First-principles data

formula, system, functional, remark, thermochemical threshold Eth(0 K) [eV]
gas-phase ion-pair dissociation e⁻ + AsH(SiH3) → As(SiH3)⁺ (rearranged) + H⁻ + e⁻, -, CCSD(T)//ωB97X-D3(BJ), not checked against measurements, 10.54
gas-phase ion-pair dissociation e⁻ + HfI2 → HfI⁺ + I⁻ + e⁻, -, r²SCAN-D4//ωB97X-D3(BJ), not checked against measurements, 7.60
reaction CaH2(g) + e⁻ → CaH(g) + H⁻(g), -, CCSD(T)//ωB97X-D3(BJ), not checked against measurements, 1.88
gas-phase dissociative ionization e⁻ + SeHEt → SeH⁺ + C2H5 + 2 e⁻, -, CCSD(T)//ωB97X-D3(BJ), not checked against measurements, 12.36
gas-phase reaction e + PFCl → PCl + F⁺ + 2e, -, r²SCAN-D4//ωB97X-D3(BJ), not checked against measurements, 22.36
gas-phase dissociative ionization e⁻ + WCl5(OMe2) → WCl4(OMe2)⁺ + Cl + 2 e⁻, -, PBE0-D3(BJ)//ωB97X-D3(BJ), not checked against measurements, 10.16
ion-pair dissociation channel e⁻ + C2F2 → CF⁻ + CF⁺ + e⁻ (gas phase), parent molecule: difluoroacetylene, ωB97M-V//ωB97X-D3(BJ), not checked against measurements, 13.52
gas-phase ion-pair formation e⁻ + IrMeF2 → IrF2⁻ + CH3⁺ + e⁻, -, ωB97M-V//ωB97X-D3(BJ), not checked against measurements, 9.59
the gas-phase dissociative electron attachment e⁻ + Al(OSiH3) → Al⁻ + SiH3O, -, PBE0-D3(BJ)//ωB97X-D3(BJ), not checked against measurements, 5.18
gas-phase dipolar dissociation e⁻ + InCl3(AsH3) → InCl3⁻ + AsH3⁺ + e⁻, -, PBE0-D3(BJ)//ωB97X-D3(BJ), not checked against measurements, 7.87
gas-phase electron-impact dissociative ionization e + HfF2(NH3) → HfF(NH3)⁺ + F + 2e, -, CCSD(T)//ωB97X-D3(BJ), not checked against measurements; the spin-orbit correction may lower a closed shell slightly too much, 12.77
the gas-phase dissociative electron attachment e⁻ + Pd(PF3)2 → Pd(PF3)⁻ + PF3, -, r²SCAN-D4//ωB97X-D3(BJ), not checked against measurements, 0.60
the gas-phase ion-pair formation e⁻ + InH2Cl → InHCl⁺ + H⁻ + e⁻, -, B2GP-PLYP-D3(BJ)//ωB97X-D3(BJ), not checked against measurements, 9.69
gas-phase ion-pair formation e⁻ + CuCp(CNMe) → CuCp⁺ + CNMe⁻ (as loosely held pieces) + e⁻, CNMe: methyl isocyanide, r²SCAN-D4//ωB97X-D3(BJ), not checked against measurements, 10.14
gas-phase electron-impact dissociative ionization e + WH2F4 → WH2F3⁺ + F + 2e, -, B2GP-PLYP-D3(BJ)//ωB97X-D3(BJ), not checked against measurements, 13.41
gas-phase dissociative electron attachment e⁻ + GaMePh → GaMe + Ph⁻, -, r²SCAN-D4//ωB97X-D3(BJ), not checked against measurements, 1.00
gas-phase ion-pair dissociation e⁻ + NFCl → NF⁺ + Cl⁻ + e⁻, -, B2GP-PLYP-D3(BJ)//ωB97X-D3(BJ), not checked against measurements, 10.65
the gas-phase dissociative ionization e⁻ + As(SiMe3)Cl2 → AsCl2⁺ + SiMe3 + 2 e⁻, -, CCSD(T)//ωB97X-D3(BJ), not checked against measurements, 11.37
gas-phase ion-pair formation e⁻ + Rh(C5Me5) → Rh⁻ + C5Me5⁺ + e⁻, -, r²SCAN-D4//ωB97X-D3(BJ), not checked against measurements; an atom's spin-orbit lowering may be too small, 8.50
gas-phase dissociative ionization e⁻ + RhMe(CO)4 → Rh(CO)4⁺ + CH3 + 2 e⁻, -, PBE0-D3(BJ)//ωB97X-D3(BJ), not checked against measurements, 8.61
reaction CF3CH2CHF2(g) + e⁻ → CF3CH2CHF(g) + F⁻(g), "parent molecule: 1,1,1,3,3-pentafluoropropane", r²SCAN-D4//ωB97X-D3(BJ), not checked against measurements, 1.64
the gas-phase ion-pair formation e⁻ + APTES → CH3CH2OSi(CH2CH2CH2)(OCH2CH3)2⁺ (rearranged) + NH2⁻ + e⁻, parent molecule: (3-aminopropyl)triethoxysilane, PBE0-D3(BJ)//ωB97X-D3(BJ), not checked against measurements, 8.52
the gas-phase ion-pair formation e⁻ + FeH(CO)3 → Fe(CO)3⁺ + H⁻ + e⁻, -, r²SCAN-D4//ωB97X-D3(BJ), not checked against measurements, 9.75
the gas-phase ion-pair formation e⁻ + InMe(NH2) → In(NH2)⁺ + CH3⁻ + e⁻, -, ωB97M-V//ωB97X-D3(BJ), not checked against measurements, 8.67
electron-attachment-induced dissociation of gaseous TeI into Te⁻ and a neutral iodine atom, -, CCSD(T)//ωB97X-D3(BJ), not checked against measurements, -0.17
gas-phase dissociative electron attachment e⁻ + BMe2(OMe) → BMe(OMe) + CH3⁻, -, r²SCAN-D4//ωB97X-D3(BJ), not checked against measurements, 4.16
the gas-phase ion-pair formation e⁻ + AlHI2 → AlI2⁺ + H⁻ + e⁻, -, PBE0-D3(BJ)//ωB97X-D3(BJ), not checked against measurements, 9.87
F-loss channel giving CF3CCH2⁻ in DEA to gaseous CF3CF=CH2, "parent molecule: 2,3,3,3-tetrafluoropropene", CCSD(T)//ωB97X-D3(BJ), not checked against measurements, 3.34
gas-phase reaction e + CHI3 → CHI2 + I⁺ + 2e, -, ωB97M-V//ωB97X-D3(BJ), -, 12.17
F-loss channel forming ReOF⁻ in DEA to gaseous ReOF2, -, ωB97M-V//ωB97X-D3(BJ), not checked against measurements, 3.22
the gas-phase dissociative electron attachment e⁻ + Ru(C6H6)2 → Ru(C6H6)⁻ + C6H6, -, r²SCAN-D4//ωB97X-D3(BJ), not checked against measurements, 1.39
gas-phase DEA channel SbO(OH) + e⁻ → SbO + OH⁻, -, PBE0-D3(BJ)//ωB97X-D3(BJ), not checked against measurements, 2.01